First-principles data

the gas-phase ion-pair formation e⁻ + Si(vinyl)Cl3 → Si(vinyl)Cl2⁺ + Cl⁻ + e⁻ / CCSD(T)//ωB97X-D3(BJ) (remark: not checked against measurements) / thermochemical threshold energy at 0 K 8.33 eV
gas-phase dissociative ionization e⁻ + GeF4(OMe2) → GeF3(OMe2)⁺ + F + 2 e⁻ / r²SCAN-D4//ωB97X-D3(BJ) (remark: not checked against measurements) / thermochemical threshold energy at 0 K 12.28 eV